monoclinic Y2Zr2N3 (space group C2/m, no. 12) by GGA-PBEsol -> density of electronic states g(E) within roughly 0.4 eV on either side of the Fermi level 0.389 states/eV per atom
orthorhombic Bi4SeTe5 (space group Imm2, no. 44) by OFR2 -> density of electronic states g(E) within roughly 0.4 eV on either side of the Fermi level 0.614 states/eV per atom
In2Te (space group P-3m1), neutral In interstitial, 54-atom cell by OFR2 (remark: doubtful) -> density of electronic states g(E) within roughly 0.4 eV on either side of the Fermi level 0.308 states/eV per atom
LaYPS (space group R3m), neutral Y interstitial, 52-atom cell by r2SCAN+SOC -> density of electronic states g(E) within roughly 0.4 eV on either side of the Fermi level 0.383 states/eV per atom
In4SbTe3 (space group I4/mmm), Br substituting for Te (site 2 of 2), 1 in 12 by HISS -> density of electronic states g(E) within roughly 0.4 eV on either side of the Fermi level 0.306 states/eV per atom
tetragonal Y4Ru3Rh (space group P4/mmm, no. 123) by GGA-PBEsol -> density of electronic states g(E) within roughly 0.4 eV on either side of the Fermi level 0.717 states/eV per atom
hexagonal Ti5Pt3 (space group P6_3/mcm, no. 193), neutral vacant titanium site (15-fold site), periodic cell with 32 atoms by HSE06 -> density of electronic states g(E) within roughly 0.4 eV on either side of the Fermi level 0.705 states/eV per atom
Sr2Ni3AuSb4 (space group C222), As substituting for Sb (site 1 of 3), 1 in 12 by r2SCAN+SOC -> density of electronic states g(E) within roughly 0.4 eV on either side of the Fermi level 0.484 states/eV per atom
tetragonal Y4SiAs2Se (space group I-4m2, no. 119) by r²SCAN -> density of electronic states g(E) within roughly 0.4 eV on either side of the Fermi level 0.150 states/eV per atom
Ga2Al (space group P4/mmm) by GGA-PBEsol -> density of electronic states g(E) within roughly 0.4 eV on either side of the Fermi level 0.400 states/eV per atom
V5S8 (space group C2/m), Lu substituting for V (site 3 of 3), 1 in 10 by r2SCAN+rVV10 -> density of electronic states g(E) within roughly 0.4 eV on either side of the Fermi level 0.402 states/eV per atom, spin polarisation of the electronic states near the Fermi level 95.69 %, net spin magnetic moment per cell 16 μ_B, maximum local spin moment 1.980 μ_B
hexagonal Ti3Rh2In3 (space group P-62m, no. 189), neutral boron interstitial, periodic cell with 24 atoms by GGA-PBEsol -> density of electronic states g(E) within roughly 0.4 eV on either side of the Fermi level 0.691 states/eV per atom